Simulation summary

At the the study of adsorption in HSE06+D4 (starting from r2SCAN's structures) level, the (-111) surface of CoNi7Si8 [P-1] shows a HSE06-D4 Ead of Cl of -1.53 eV.